the scandium lead carbide Sc$_3$PbC [Pm$\bar{3}$m] was studied in DFT (PBE), where its density equals 6.20 g/cm³, its energy above competing phases equals -202 meV/atom, its cohesive energy equals 5.32 eV/atom and its states at Fermi level equals 0.54 per eV per atom.
the lanthanum osmium beryllium carbide LaOs$_2$Be$_2$C [P4/mmm] was studied in DFT (r2SCAN), where its volume equals 14.7 Å³ per atom.
Ta3Co2 [P4/mbm] was studied in DFT (r2SCAN), where its volume equals 15.0 Å³ per atom.
Within r2SCAN+U, MnFeCrO4 [Imma] is found to have a volume of 10.8 Å³ per atom.